DFT results

HSE06 gives LiBaCaNbO5 (P4/nmm) a volume of 13 Å³ per atom. r2SCAN+rVV10 gives Be₂Hf (P6/mmm) an energy of formation of -0.2 eV per atom. PET-MAD, on structures that it relaxed and DFT didn't gives Mo₄YGe₂(110) surface (Pnnm) (remark: on the Mo side of (110), next to Mo) a barrier to splitting adsorbed N2 by a learned potential, which relaxed the structures of 0.63 eV, a transition-state energy for splitting N2 by a learned potential, which relaxed the structures of -0.52 eV and an energy of N2's fragments side by side by a learned potential, which relaxed the structures of -1.33 eV. r²SCAN predicts that Ni₁₁Mo₃C₂ (Cmmm) (remark: the magnetic order is undecided) has a net moment of 0.2 μB per atom. r²SCAN gives LaCa₃O₄ (Pm3̄m) a volume of 15 Å³ per atom. r2SCAN+rVV10 gives BiNaKRbTe₃(210) surface (P2₁3) (remark: perhaps lowered by a distortion) a surface energy of 0.3 J/m². r²SCAN predicts that Co₂₇Mn₂₆Hf (Pm3̄m) has a largest atomic moment of 3.10 μB, a magnetisation of 1.98 T, a size of the spin polarisation at Fermi level of 81 % and a lead of parallel spins over the best other order of 15 meV per magnetic atom. r²SCAN gives AgKSe (P6₃/mmc) a shear modulus of 18 GPa and a Young's modulus of 46 GPa. HSEsol gives KLiS (P4/nmm) a theoretical least direct gap of 4.23 eV, a density of 2.07 g/cm³ and an energy above competing phases of -41 meV/atom. r2SCAN+U gives Mo₃K₆RbO₁₃ (P1̄) a volume of 19 Å³ per atom. r2SCANh predicts that Li11ScZr4Nb4Te8O48 (P1) has an energy of formation of -2.2 eV per atom. r²SCAN gives NbSnO₃F(001) surface (Pna2₁) a surface energy of 0.5 J/m². RPBE against the same mixture relaxed again gives V₂TiGaN₂ (P6₃/mmc) (compare: mixture) an energy in RPBE above the mixture of its competing phases of -27 meV per atom. G0W0@r2SCAN, with the vacuum from r2SCAN gives tricalcium tellurate(112̄0) surface (R3̄) (remark: from the mean of two faces 0.8 eV apart; about 1.5 eV less on a face of like energy) an ionisation energy by G0W0 of 7.11 eV and an electron affinity by G0W0 of 1.13 eV. a calculation of effective masses (r2SCAN on HSE06's structure, without spin-orbit coupling) gives MgBi₂O₄ (P4₂/mbc) a density-of-states mass of the electrons of 2.30 mₑ, a density-of-states mass of the holes of 4.53 mₑ, a mean hole mass of 2.04 mₑ, an electrons' least distance to the next band, among the states near their edge of 0.05 eV, an electron mass in the lightest direction of 0.57 mₑ and an electron mass in the heaviest direction of 3.81 mₑ. HSE06 predicts that La2BeGeO6 (Fm-3m) has a theoretical least direct gap of 5.00 eV. HSE06 gives CaGeB₂O₆ (R3̄) a theoretical least direct gap of 6.94 eV. r2SCAN+rVV10 gives Ca₃Li₄Si₂N₆(010) surface (C2/m) an ionization potential of 3.0 eV. r²SCAN predicts that Lu2Mg3O6 (C2/m) has a bulk modulus of 125 GPa. r2SCAN+U predicts that FeCuRb₂F₆ (Fm3̄m) has a volume of 14 Å³ per atom. r²SCAN predicts that VIn₃O₇ (R3m) has a shear modulus of 27 GPa and a Young's modulus of 74 GPa. r²SCAN gives Al₁₀Mg₃Gd₁₂Si₆O₄₈ (R3̄) a volume of 11 Å³ per atom. r²SCAN gives Ni₂As(131) surface (Cmc2₁) (no spin) a surface energy of 1.2 J/m². HSEsol gives K5AgPb3I12 (P2/m) an energy of formation of -1.1 eV per atom.